DFT results

Q: What does MACE-MPA-0+D3(BJ) (machine-learned potential) give for Pb$_3$SnO$_6$ [R-3] (+2% strain along the [11-20] axis, no transverse cell relaxation)?
A: The strain-induced change in total energy is 3.462 meV atom⁻¹ and the applied uniaxial stress (σ > 0 for tension) is 3.712 GPa.

Q: What does LDA give for CsSnGaF6 [P1] (-2.4% uniaxial strain along [001])?
A: The strain-induced change in total energy is 0.390 meV atom⁻¹ and the applied uniaxial stress (σ > 0 for tension) is -0.295 GPa.